monoclinic In₃AsP₂ in Cc | r²SCAN+rVV10 | net spin moment 0.0 Bohr magnetons per atom
Heusler Fe₂TiSi | r²SCAN | net spin moment 0.0 Bohr magnetons per atom
orthorhombic V₃Sn in Cmcm | r²SCAN | net spin moment 0.1 Bohr magnetons per atom
orthorhombic Zn₂PN₃ in Cmc2₁ | r²SCAN | net spin moment 0.0 Bohr magnetons per atom